* ordered InP0.75Sb0.25 (11-20) surface (#160), thickness t = 10.7 Å: SCAN+rVV10 electron affinity χ 4.09 eV
* NaCuC2 (110) surface (#123), thickness t = 13.1 Å: r2SCAN electron affinity χ 3.96 eV
* Ge3Se4 (010) surface (#12), thickness t = 7.4 Å: PBEsol electron affinity χ 4.70 eV
* ordered Sn0.25Ge0.75 (010) surface (#44), 6.8 Å slab, dangling bonds saturated with H: r2SCAN electron affinity χ 4.25 eV
* Cs2NiPo2 (010) surface (#71), thickness t = 4.2 Å: HSE12 electron affinity χ 3.57 eV
* Cs3Ag2Cl3Br2 (100) surface (#139), thickness t = 5.1 Å: HSE06 electron affinity χ 2.15 eV
* Si2CGe (Fmm2), (100) surface, 5.2 Å film: HSE06 electron affinity χ 4.49 eV
* ordered PtS0.75Se1.25, Bi replacing Pt (BiPt) (site 4 of 4) in a sheet, 12.5% Bi-doped: r2SCAN (remark: doubtful) electron affinity χ 5.00 eV
* In3Al2P5 (Cm), (010) surface, 4.0 Å film: HSE06 electron affinity χ 3.41 eV
* Mn2GeI6 (#162), two-dimensional (2D) nanosheet, 2-layer: r2SCAN (remark: not the ground state) electron affinity χ 3.48 eV
* BaSn2Te3 (11-20) surface (#164), thickness t = 9.2 Å: optB88-vdW electron affinity χ 3.02 eV
* Pb2Sn2SeTe3 (100) surface (#12), thickness t = 14.5 Å: PBEsol electron affinity χ 4.27 eV